Compound; Symmetry; System; Functional; Remark; Result
CuPt-ordered GaP₀.₅As₀.₅; -; (11-20)-oriented surface, 9.8 Å film; PBEsol+D3(BJ); -; electron affinity 4.23 eV
orthorhombic ruthenium diboride; -; neutral Bᵢ defect, 24-atom cell, B-rich; PET-MAD-S 1.6 (machine-learned potential); -; defect formation energy 2.75 eV
indium aluminum phosphide InAl₂P₃; P3m1; (11-20)-oriented surface, 6.0 Å film; DFT-PBE; -; "mean distance to the nearest neighbour 2.388 Å; distance between the film's outermost nuclei 4.700 Å; shortest distance between two atoms 2.332 Å"
rock salt cadmium monoxide; -; (001)-oriented surface, 20.9 Å film; WC; -; density of states within about 0.2 eV of the Fermi level 0.047 states/eV per atom
2H-moly disulfide; P6₃/mmc; Re_Mo defect, 1 in 8; PBE+D3(BJ); doubtful; "net spin moment of the cell 0.250 μB; largest spin moment on one atom 0.095 μB"
BN (boron nitride); P-6m2; ultrathin sheet, 4 layers; non-SCC DFTB+LJ (tight binding); doubtful: it includes the strain energy of another functional's geometry; cleavage energy 0.63 J/m2
TlGaSeTe; P-6m2; As_Te defect, 1 in 8; r2SCAN+rVV10+SOC; doubtful: it includes the strain energy of another functional's geometry; substitution energy 0.88 eV
scandium indium aluminum nitride ScInAlN₃; P3m1; -; HSE03; -; calculated smallest direct gap 3.324 eV
HfZrS2Te2; Pm; neutral Zr vacancy, 24-atom cell; r2SCAN+D3(BJ); -; density of states within about 0.4 eV of the Fermi level 0.319 states/eV per atom
lead ruthenium oxide PbRuO₄; P-42₁m; (100)-oriented surface, 4.7 Å film; DFT-PBEsol; -; ionization energy 5.43 eV
ordered InSe₀.₅S₀.₅; Cm; -; SevenNet-l3i5+D3(BJ) (machine-learned potential); -; volume 28.2 Å³/atom
thallium gold phosphide TlAuP₂; R3m; (11-20)-oriented surface, 8.1 Å film; DFT-PBEsol; -; density of states within about 0.2 eV of the Fermi level 0.543 states/eV per atom
L10 NiZn; -; (110)-oriented surface, 9.4 Å film; DFT (r2SCAN); -; surface energy 1.86 J/m2
niobium vanadium oxide NbVO₅; P2/m; -; DFT (r2SCAN); -; energy of formation -2.63 eV/atom
ordered Mg₀.₅Cd₀.₅Cl₂; C2/m; -; PBE+D3(BJ); -; bulk modulus 23 GPa
ordered In₀.₅Ga₀.₅P₀.₅Sb₀.₅; Pm; -; hybrid DFT (HSE06); doubtful: it includes the strain energy of another functional's geometry; energy of mixing from In2PSb and Ga2PSb in the R3m structure 20.12 meV/atom